DFT results

Q: What does DFT (PBEsol) give for Rb₃KSn₂I₁₂ in P1 (remark: doubtful)?
A: The harmonic mean of the directional hole effective masses is 2.024 m_0.